Calculated properties

M-YTaO4 (C2/c) by DFT (r2SCAN) → hole mass (at 13° from the normal to the ab plane) 1.2 m_e, hole mass (at 13° from a) 3.2 m_e, hole mass (along b) 6.4 m_e